Calculated properties

Ta4SiC2 [Cmcm]
functional: G₀W₀@r²SCAN
G0W0 electron lifetime at 2 eV: 10.2 fs
inelastic mean free path of electrons at 2 eV from one-shot GW: 3.7 nm
inelastic mean free path of electrons at 5 eV from one-shot GW: 0.7 nm
inelastic lifetime τ of 2 eV holes in the G0W0 approximation: 10.4 fs
G0W0 hole inelastic mean free path at 2 eV: 3.3 nm

maslovite (BiPtTe)
functional: G₀W₀@r²SCAN
G0W0 electron lifetime at 2 eV: 8.7 fs
inelastic mean free path of electrons at 2 eV from one-shot GW: 3.3 nm
inelastic mean free path of electrons at 5 eV from one-shot GW: 1.3 nm
inelastic lifetime τ of 2 eV holes in the G0W0 approximation: 10.9 fs
G0W0 hole inelastic mean free path at 2 eV: 2.92 nm